Calculated properties

Task: estimate the r2SCAN, of the electrons alone, at long wavelengths result for CaLaGaO4 (Cmc21, No. 36).
Answer: refraction index 2.047 and birefringence 0.047